Calculated properties

formula & system & method & remark & result \\
\hline
Co(iPr-amd)2/Al(CH$_{3}$)$_{3}$ thermal ALD of Co on Co(0001) & doses: 10 Pa for 2 s then 100 Pa for 10 s, with 5 s purges, iPr-amd: N,N'-diisopropylacetamidinate & a mean-field microkinetic model on optB88-vdW//rev-vdW-DF2 (worse than guessing on published processes) & this model missed its lab check; the precursor already loosens a ligand as it lands; the model has no sink for the precursor's carbon, so any that stays limits growth; saturation is unsure, as dense layers rebuild the surface; no growth of Co, with solid C favoured; that may be false, as this functional puts deposition too far uphill & net GPC (Co, 100 °C) 0.00 atoms/nm²; net GPC (Co, 200 °C) 0.00 atoms/nm²; net GPC (Co, 300 °C) 0.00 atoms/nm²; net GPC (Co, 400 °C) 0.00 atoms/nm² \\
thermal ALD of CoSi on Co/Si-terminated CoSi(100) from CoCp2, then SiH4, then H2 & doses: 10 Pa for 2 s then 100 Pa for 10 s then 100 Pa for 10 s, with 5 s purges & a mean-field microkinetic model on optB88-vdW//rev-vdW-DF2 (worse than guessing on published processes) & this model missed its lab check; growth from the precursor alone may be false; the model has no sink for the precursor's carbon, so any that stays limits growth; no growth of CoSi; that may be false, as this functional puts deposition too far uphill & net GPC (Co, 200 °C) 0.00 atoms/nm²; net GPC (Si, 200 °C) 0.00 atoms/nm² \\
ABC-type thermal ALD process for CoAl on Al/Co-terminated CoAl(110) (A = CoCp2, B = AlCl3, C = H2) & doses: 10 Pa for 2 s then 100 Pa for 10 s then 100 Pa for 10 s, with 5 s purges & a mean-field microkinetic model on rev-vdW-DF2 (worse than guessing on published processes) & this model missed its lab check; the model has no sink for the precursor's carbon, so any that stays limits growth; no growth of CoAl; that may be false, as this functional puts deposition too far uphill; not yet steady & net GPC (Co, 100 °C) 0.0071 atoms/nm² \\
thermal ALD of CoSi2 on Co/Si-terminated CoSi2(110) from Co(CH2CHCH2)(CO)3, then SiCl4, then H2 & doses: 10 Pa for 2 s then 100 Pa for 10 s then 100 Pa for 10 s, with 5 s purges & a mean-field microkinetic model on RPBE//rev-vdW-DF2 (worse than guessing on published processes) & this model missed its lab check; the model has no sink for the precursor's carbon, so any that stays limits growth; no growth of CoSi2; that may be false, as this functional puts deposition too far uphill & net GPC (Co, 100 °C) 0.00 atoms/nm²; net GPC (Si, 100 °C) 0.00 atoms/nm²; net GPC (Co, 200 °C) 0.00 atoms/nm²; net GPC (Si, 200 °C) 0.00 atoms/nm²; net GPC (Co, 300 °C) 0.00 atoms/nm²; net GPC (Si, 300 °C) 0.00 atoms/nm² \\